LAK on r²SCAN geometries run on amorphous In-Ga-Zn oxide (In:Ga:Zn = 1:3:6), O atom (bonded to 1 In, 1 Ga and 1 Zn; 2.43 Å from the defect) at interstitial H (charge -1; as a hydroxyl; nearest metals Zn at 2.5 Å, Ga at 2.5 Å, In at 2.6 Å, Zn at 2.6 Å and Zn at 2.9 Å) (remark: such values missed their lab check; a learned potential made the glass; metals trap two of the electrons, and in HSE06 such forms are almost never as stable as charge +1; includes a lasting rearrangement of the glass) finished: quadrupole coupling C_Q of ¹⁷O = 4.26 MHz
LAK on r²SCAN geometries run on a-In-Zn-O (cation ratio In:Zn = 1:2), O atom (bonded to 1 In and 3 Zn; 3.46 Å from the defect) at interstitial H (charge +1; as a hydroxyl; nearest metals Zn at 2.5 Å, Zn at 2.6 Å, In at 2.6 Å, In at 2.6 Å and Zn at 2.8 Å) (remark: such values missed their lab check; a learned potential made the glass) finished: quadrupole coupling C_Q of ¹⁷O = 1.72 MHz
HSE06 on r²SCAN geometries run on amorphous InGaZnO4, O atom (bonded to 1 In, 1 Ga and 2 Zn; to 1 Ga and 2 Zn without the defect; 3.81 Å from the defect) at interstitial H (charge -1; as a hydroxyl; nearest metals Zn at 2.2 Å, Ga at 2.4 Å, Ga at 2.6 Å, In at 2.7 Å and Ga at 3.1 Å) (remark: such values missed their lab check; a learned potential made the glass; the structure isn't a minimum in HSE06; metals trap two of the electrons, and in HSE06 such forms are almost never as stable as charge +1; includes a lasting rearrangement of the glass) finished: quadrupole coupling C_Q of ¹⁷O = -4.56 MHz
r2SCAN meta-GGA run on amorphous In-Ga-Zn oxide (In:Ga:Zn = 5:1:6), O atom (bonded to 2 In and 1 Zn; 3.36 Å from the defect) at interstitial H (charge -1; as a hydroxyl; nearest metals Zn at 2.3 Å, Zn at 2.4 Å, Zn at 2.8 Å, Zn at 2.8 Å and In at 2.8 Å) (remark: such values missed their lab check; a learned potential made the glass; it may ionize in a larger cell; metals trap two of the electrons, and in HSE06 such forms are almost never as stable as charge +1; includes a lasting rearrangement of the glass) finished: quadrupole coupling C_Q of ¹⁷O = -5.20 MHz, field-gradient asymmetry η = 0.76
LAK on r²SCAN geometries run on amorphous multicomponent oxide with In, Ga and Zn cations in a mole ratio of 10:1:1, O atom (bonded to 2 In and 1 Zn at 1.92 to 2.11 Å), quenched structure 3, no defects (remark: such values missed their lab check; a learned potential made the glass) finished: quadrupole coupling C_Q of ¹⁷O = 5.23 MHz
HSE06 on r²SCAN geometries run on amorphous multicomponent oxide with In, Ga and Zn cations in a mole ratio of 2:2:1, O atom (bonded to 2 In and 1 Ga; 2.90 Å from the defect) at interstitial H (charge -1; as H on metal; nearest metals Ga at 1.5 Å, Ga at 2.5 Å, In at 2.6 Å, In at 3.0 Å and In at 3.1 Å) (remark: such values missed their lab check; a learned potential made the glass; usually not the lowest form at this charge; includes a lasting rearrangement of the glass) finished: quadrupole coupling C_Q of ¹⁷O = 5.37 MHz
r2SCAN meta-GGA run on amorphous multicomponent oxide with In, Ga and Zn cations in a mole ratio of 3:1:1, O atom (bonded to 2 In and 1 Ga; 2.79 Å from the defect) at an O vacancy holding one H (charge +1; as H on metal; the missing O was bonded to 3 In; nearest metals In at 2.0 Å, In at 2.1 Å, In at 2.2 Å, In at 3.2 Å and Ga at 3.6 Å) (remark: such values missed their lab check; a learned potential made the glass) finished: quadrupole coupling C_Q of ¹⁷O = 3.73 MHz, field-gradient asymmetry η = 0.74
LAK on r²SCAN geometries run on a-In-Ga-O (cation ratio In:Ga = 1:1), O atom (bonded to 2 In and 1 Ga; 3.02 Å from the defect) at an O vacancy (charge +2; the missing O was bonded to 1 In and 2 Ga; nearest metals Ga at 1.7 Å, Ga at 1.8 Å, In at 2.1 Å, Ga at 3.0 Å and Ga at 3.2 Å) (remark: such values missed their lab check; a learned potential made the glass) finished: quadrupole coupling C_Q of ¹⁷O = 5.73 MHz
LAK on r²SCAN geometries run on amorphous-phase Ga₂O₃, O atom (bonded to 3 Ga at 1.85 to 1.92 Å), quenched structure 1, no defects (remark: such values missed their lab check; a learned potential made the glass) finished: quadrupole coupling C_Q of ¹⁷O = 4.63 MHz
HSE06 on r²SCAN geometries run on amorphous multicomponent oxide with In, Ga and Zn cations in a mole ratio of 1:2:1, O atom (bonded to 1 In, 1 Ga and 2 Zn; 3.45 Å from the defect) at interstitial H (charge -1; as H on metal; nearest metals Ga at 1.7 Å, Zn at 1.7 Å, Ga at 2.5 Å, Zn at 2.7 Å and Ga at 3.0 Å) (remark: such values missed their lab check; a learned potential made the glass; usually not the lowest form at this charge; includes a lasting rearrangement of the glass) finished: quadrupole coupling C_Q of ¹⁷O = -4.10 MHz
LAK on r²SCAN geometries run on amorphous multicomponent oxide with In, Ga and Zn cations in a mole ratio of 3:1:2, O atom (bonded to 3 In and 1 Zn; 2.57 Å from the defect) at interstitial H (charge +1; as a hydroxyl; nearest metals In at 2.6 Å, In at 2.6 Å, In at 2.7 Å, Ga at 2.8 Å and Ga at 2.9 Å) (remark: such values missed their lab check; a learned potential made the glass; the sign means little, as η is near 1) finished: quadrupole coupling C_Q of ¹⁷O = -2.55 MHz
r2SCAN meta-GGA run on amorphous-phase In₂O₃, O atom (bonded to 4 In; 2.77 Å from the defect) at interstitial H (charge +1; as a hydroxyl; nearest metals In at 2.6 Å, In at 2.7 Å, In at 2.8 Å, In at 2.9 Å and In at 3.1 Å) (remark: such values missed their lab check; a learned potential made the glass) finished: quadrupole coupling C_Q of ¹⁷O = 1.71 MHz, field-gradient asymmetry η = 0.67